{"formula": "clean Ir(111) surface", "case": "band of the antisymmetric C-H stretch of CH2 bonded to C and Zn (mixed with the antisymmetric C-H stretch of CH3 bonded to C; one mode per cell) at the reacting site before the step ZnEt* → Zn* + Et* (earlier: ZnEt2 dissociates at its bond to Et), 1.0 nm² per periodic cell", "xc": "rev-vdW-DF2", "remark": "not checked against measurements", "per-cell infrared absorption intensity for light polarized normal to the surface [km/mol]": 0.2}
{"formula": "α-cristobalite SiO2(101) with 4.9 single silanols per nm²", "case": "band of the wag of OH2 bonded to Mg (mixed with the rock of OH2 bonded to Mg; skeletal bend at Si bonded to four O; one mode per cell) at the reacting site before the step Mg-O-H* + Hf(NMe2)4 → Mg-O-Hf(NMe2)3* + HNMe2 (earlier: MgCp2 binds at O-H and loses Cp as CpH, then H2O replaces the grafted group's Cp with OH, releasing CpH), 1.6 nm² cell", "xc": "r2SCAN+rVV10", "remark": "not checked against measurements; other bonds also changed, which the equation doesn't show", "per-cell infrared absorption intensity for light polarized normal to the surface [km/mol]": 27}
{"formula": "OH/H-terminated AlN(10-10) (one OH on each surface Al, one H on each surface N)", "case": "band of the bend of NH bonded to three Al (the lower in wavenumber of 2 such; one mode per cell) at the reacting site before the step O-H* + HfCl4 → O-HfCl3* + HCl, 0.9 nm² per periodic cell", "xc": "DFT-PBEsol", "remark": "not checked against measurements; rough, from few k-points", "sum of the two in-plane components of the infrared intensity per cell [km/mol]": 300}
{"formula": "bare monoclinic ZrO2(-111)", "case": "band of the Hf-Cl stretch of Cl bonded to Hf (one mode per cell) at the reacting site after the step HfCl3* → HfCl2* + Cl* (earlier: HfCl4 dissociates at its bond to Cl), 1.3 nm² cell", "xc": "rev-vdW-DF2", "remark": "not checked against measurements; the product may have lower forms; less sure, as it couples to atoms that were held", "per-cell infrared absorption intensity for light polarized normal to the surface [km/mol]": 14}
{"formula": "bare MgO(100) surface with no adsorbates", "case": "band of the antisymmetric C-H stretch of CH3 bonded to Mg and Si (mixed with the antisymmetric C-H stretch of CH3 bonded to Si; 2 modes per cell) at the reacting site after the step SiMe3(NMe2) → SiMe3* + NMe2*, 1.4 nm² per periodic cell", "xc": "HSE06-D3(BJ)", "remark": "not checked against measurements; the product may have lower forms", "per-cell infrared absorption intensity for light polarized normal to the surface [km/mol]": 3.3}
{"formula": "clean Mo(110) surface", "case": "band of the antisymmetric Mo-O stretch of O bonded to C and three Mo (mixed with the skeletal bend at Mo bonded to 10 Mo and O; one mode per cell) at the reacting site before the step OMe* + H* → MeOH (earlier: MeOH dissociates at a bond to H), 1.1 nm² per periodic cell", "xc": "DFT-PBEsol", "remark": "not checked against measurements", "per-cell infrared absorption intensity for light polarized normal to the surface [km/mol]": 0.0}
{"formula": "clean Ru(0001) surface", "case": "band of the rock of CH2 bonded to C and two Ru (the 3rd highest in wavenumber of 3 such; one mode per cell) at the reacting site after the step Et* → CH2=CH2* + H* (earlier: Et is adsorbed alone), 1.0 nm² per periodic cell", "xc": "DFT-PBEsol", "remark": "not checked against measurements; the product may have lower forms", "per-cell infrared absorption intensity for light polarized normal to the surface [km/mol]": 1.6}
{"formula": "H/Si(110) (H-capped everywhere but the reacting site)", "case": "band of the Si-Si stretch of SiH3 bonded to Si (mixed with the motion of the slab's own bonds; one mode per cell) at the reacting site after the step Si2H6(g) → SiH3* + SiH3* (at two bonded surface atoms (bare Si and bare Ge)), 1.3 nm² per periodic cell", "xc": "DFT-PBEsol", "remark": "not checked against measurements; the product may have lower forms; less sure, as it couples to atoms that were held", "per-cell infrared absorption intensity for light polarized normal to the surface [km/mol]": 0.0}
{"formula": "GaN(10-10), with one NH2 on each top Ga and one H on each top N", "case": "band of the scissor of NH2 bonded to Ga (4 modes per cell) at the reacting site before the step N-H* + HfCl4 → N-HfCl3* + HCl, 1.0 nm² cell", "xc": "rev-vdW-DF2", "remark": "not checked against measurements", "per-cell infrared absorption intensity for light polarized normal to the surface [km/mol]": 34}
{"formula": "NH2/NH-terminated β-Si3N4(0001) (6.0 NH2 nm⁻², 6.0 NH nm⁻²)", "case": "band of the antisymmetric C-H stretch of CH3 bonded to C (4 modes per cell) at the reacting site before the step N-Hf(NH2)(NEtMe)2* + NH3 → N-Hf(NH2)2(NEtMe)* + HNEtMe (earlier: Hf(NEtMe)4 binds at N-H and loses NEtMe as HNEtMe, then NH3 replaces the grafted group's NEtMe with NH2, releasing HNEtMe), 1.5 nm² per periodic cell", "xc": "rev-vdW-DF2", "remark": "not checked against measurements", "per-cell infrared absorption intensity for light polarized normal to the surface [km/mol]": 26}
{"formula": "amorphous InGaZnO4 with 6.9 OH per nm²", "case": "band of the symmetric C-H stretch of CH2 bonded to C and N (2 modes per cell) at the reacting site before the step O-SiH2(NEt2)* + H2O → O-SiH2(OH)* + HNEt2 (earlier: SiH2(NEt2)2 binds at O-H and loses NEt2 as HNEt2), 1.2 nm² cell", "xc": "DFT-PBEsol", "remark": "not checked against measurements; one small patch, and a learned potential made the glass; rough, from few k-points", "sum of the two in-plane components of the infrared intensity per cell [km/mol]": 47}
{"formula": "amorphous HfO2 slab bearing 6.7 OH per square nanometer of surface", "case": "band of the bend of OH bonded to two Hf (mixed with the antisymmetric Hf-O stretch of O bonded to two Hf; the 4th highest in wavenumber of 5 such; one mode per cell) at the reacting site before the step O-HfCl3* + H2O → O-HfCl2(OH)* + HCl (earlier: HfCl4 binds at O-H and loses Cl as HCl), 1.2 nm² per periodic cell", "xc": "DFT-PBEsol", "remark": "not checked against measurements; one small patch, and a learned potential made the glass; rough, from few k-points", "sum of the two in-plane components of the infrared intensity per cell [km/mol]": 95}
{"formula": "hydroxylated α-Al2O3(0001) with a bridging OH density of 15.3 nm⁻²", "case": "band of the symmetric Ru-C stretch of CH bonded to two C and Ru (one mode per cell) at the reacting site after the step O-H* + Ru(EtCp)2 → O-Ru(EtCp)* + EtCpH, 1.4 nm² per periodic cell", "xc": "rev-vdW-DF2", "remark": "not checked against measurements; the product may have lower forms; less sure, as it couples to atoms that were held", "per-cell infrared absorption intensity for light polarized normal to the surface [km/mol]": 2.1}